formula; system; theory; remark; total electron-impact ionization cross section at 100 eV [Å²]; total electron-impact ionization cross section at 200 eV [Å²]; total electron-impact ionization cross section at 500 eV [Å²]; total electron-impact ionization cross section at 1000 eV [Å²]
gaseous Hf(OH)4; name: tetrahydroxohafnium; binary-encounter-Bethe (BEB) theory on Hartree-Fock orbitals with an ωB97M-V threshold; "not checked against measurements; Hartree-Fock's electronic state may differ from DFT's"; 11.1; 9.50; 5.94; 3.69
gaseous GaH2Me; name: dihydrido(methyl)gallium; binary-encounter-Bethe (BEB) theory on Hartree-Fock orbitals with an ωB97M-V threshold; not checked against measurements; 6.70; 5.35; 3.28; 2.06
gaseous AsOF; name: fluorooxoarsenic; binary-encounter-Bethe (BEB) theory on Hartree-Fock orbitals with an ωB97M-V threshold; not checked against measurements; 5.27; 4.53; 2.84; 1.76
gaseous Sn(CH2SiMe3)Cl3; name: trichloro(trimethylsilylmethyl)tin; binary-encounter-Bethe (BEB) theory on Hartree-Fock orbitals with an ωB97M-V threshold; not checked against measurements; 25.0; 19.3; 11.1; 6.66
gaseous SiH(OH)3; name: trihydroxysilane; binary-encounter-Bethe (BEB) theory on Hartree-Fock orbitals with an ωB97M-V threshold; "not checked against measurements; its ionization threshold is unsure"; 7.86; 6.70; 4.15; 2.57
gaseous BH3(OH2); name: aquatrihydridoboron; binary-encounter-Bethe (BEB) theory on Hartree-Fock orbitals with an ωB97M-V threshold; not checked against measurements; 5.40; 4.29; 2.53; 1.54
gaseous PdO(OH); name: hydroxooxopalladium; binary-encounter-Bethe (BEB) theory on Hartree-Fock orbitals with an ωB97M-V threshold; "not checked against measurements; its ionization threshold is unsure; Hartree-Fock's electronic state may differ from DFT's"; 7.52; 6.61; 4.23; 2.66
gaseous ReO2H; name: hydridodioxorhenium; binary-encounter-Bethe (BEB) theory on Hartree-Fock orbitals with an ωB97M-V threshold; "not checked against measurements; its ionization threshold is unsure; Hartree-Fock's electronic state may differ from DFT's; a ground state's spin is unsure"; 6.92; 5.93; 3.71; 2.31
gaseous SiMeCl3; name: trichloro(methyl)silane; binary-encounter-Bethe (BEB) theory on Hartree-Fock orbitals with an ωB97M-V threshold; not checked against measurements; 13.9; 10.8; 6.18; 3.71
gaseous ZrCl4(py); name: tetrachloro(pyridine)zirconium; binary-encounter-Bethe (BEB) theory on Hartree-Fock orbitals with an ωB97M-V threshold; "not checked against measurements; Hartree-Fock's electronic state may differ from DFT's"; 25.9; 20.6; 12.0; 7.29
gaseous AlOF; name: fluorooxoaluminium; binary-encounter-Bethe (BEB) theory on Hartree-Fock orbitals with an ωB97M-V threshold; not checked against measurements; 5.41; 4.55; 2.81; 1.74
gaseous CrBr4; name: chromium tetrabromide; binary-encounter-Bethe (BEB) theory on Hartree-Fock orbitals with an ωB97M-V threshold; "not checked against measurements; its ionization threshold is unsure; Hartree-Fock's electronic state may differ from DFT's"; 16.8; 12.9; 7.43; 4.47
gaseous c-C3H6; name: cyclopropane; binary-encounter-Bethe (BEB) theory on Hartree-Fock orbitals with an ωB97M-V threshold; not checked against measurements; 7.63; 6.02; 3.51; 2.12
gaseous CoClBr2; name: dibromochlorocobalt; binary-encounter-Bethe (BEB) theory on Hartree-Fock orbitals with an ωB97M-V threshold; "not checked against measurements; Hartree-Fock's electronic state may differ from DFT's"; 12.2; 9.61; 5.67; 3.46
gaseous Ga(CF3)3; name: tris(trifluoromethyl)gallium; binary-encounter-Bethe (BEB) theory on Hartree-Fock orbitals with an ωB97M-V threshold; not checked against measurements; 14.4; 13.8; 9.49; 6.17
gaseous BH2(SiH3); name: (silyl)borane; binary-encounter-Bethe (BEB) theory on Hartree-Fock orbitals with an ωB97M-V threshold; not checked against measurements; 6.71; 4.98; 2.77; 1.65
gaseous AcOMe; name: methyl acetate; binary-encounter-Bethe (BEB) theory on Hartree-Fock orbitals with an ωB97M-V threshold; not checked against measurements; 9.60; 8.06; 4.93; 3.04
gaseous InMe2F; name: fluorodimethylindium; binary-encounter-Bethe (BEB) theory on Hartree-Fock orbitals with an ωB97M-V threshold; not checked against measurements; 10.4; 8.74; 5.44; 3.39
gaseous RuO2Cl2; name: dichlorodioxoruthenium; binary-encounter-Bethe (BEB) theory on Hartree-Fock orbitals with an ωB97M-V threshold; "not checked against measurements; its ionization threshold is unsure; Hartree-Fock's electronic state may differ from DFT's"; 12.1; 10.0; 6.12; 3.77
gaseous TaCl4(NSi2H6); name: tetrachloro(disilylamido)tantalum; binary-encounter-Bethe (BEB) theory on Hartree-Fock orbitals with an ωB97M-V threshold; "not checked against measurements; Hartree-Fock's electronic state may differ from DFT's"; 24.0; 18.6; 10.7; 6.45
gaseous TaCl3Br2; name: dibromotrichlorotantalum; binary-encounter-Bethe (BEB) theory on Hartree-Fock orbitals with an ωB97M-V threshold; "not checked against measurements; Hartree-Fock's electronic state may differ from DFT's"; 18.9; 14.6; 8.38; 5.03
gaseous GeMeCl3; name: trichloro(methyl)germane; binary-encounter-Bethe (BEB) theory on Hartree-Fock orbitals with an ωB97M-V threshold; not checked against measurements; 13.9; 10.8; 6.20; 3.72
gaseous ZrOF2; name: difluorooxozirconium; binary-encounter-Bethe (BEB) theory on Hartree-Fock orbitals with an ωB97M-V threshold; "not checked against measurements; Hartree-Fock's electronic state may differ from DFT's"; 7.29; 6.50; 4.21; 2.65
gaseous GaF3(NHMe2); name: (dimethylamine)trifluorogallium; binary-encounter-Bethe (BEB) theory on Hartree-Fock orbitals with an ωB97M-V threshold; not checked against measurements; 12.1; 10.8; 7.05; 4.50
gaseous ZnCl(OCH2CF3); name: chloro(2,2,2-trifluoroethoxo)zinc; binary-encounter-Bethe (BEB) theory on Hartree-Fock orbitals with an ωB97M-V threshold; not checked against measurements; 12.8; 11.4; 7.50; 4.80
gaseous B(SiCl3)Cl2; name: dichloro(trichlorosilyl)borane; binary-encounter-Bethe (BEB) theory on Hartree-Fock orbitals with an ωB97M-V threshold; not checked against measurements; 17.9; 13.9; 7.99; 4.80
gaseous WF5(SH); name: pentafluoro(sulfanyl)tungsten; binary-encounter-Bethe (BEB) theory on Hartree-Fock orbitals with an ωB97M-V threshold; "not checked against measurements; Hartree-Fock's electronic state may differ from DFT's"; 10.8; 9.79; 6.40; 4.06
gaseous GeH3Cl; name: chlorogermane; binary-encounter-Bethe (BEB) theory on Hartree-Fock orbitals with an ωB97M-V threshold; not checked against measurements; 7.34; 5.50; 3.08; 1.83
gaseous GeF4(NMe3); name: tetrafluoro(trimethylamine)germanium; binary-encounter-Bethe (BEB) theory on Hartree-Fock orbitals with an ωB97M-V threshold; not checked against measurements; 15.1; 13.2; 8.35; 5.22
gaseous GeH2Br2; name: dibromogermane; binary-encounter-Bethe (BEB) theory on Hartree-Fock orbitals with an ωB97M-V threshold; not checked against measurements; 10.9; 8.09; 4.49; 2.66
gaseous NbFCl4; name: tetrachlorofluoroniobium; binary-encounter-Bethe (BEB) theory on Hartree-Fock orbitals with an ωB97M-V threshold; "not checked against measurements; Hartree-Fock's electronic state may differ from DFT's"; 15.5; 12.5; 7.43; 4.53
gaseous CH2FCH=CH2; name: 3-fluoropropene; binary-encounter-Bethe (BEB) theory on Hartree-Fock orbitals with an ωB97M-V threshold; not checked against measurements; 7.74; 6.45; 3.93; 2.42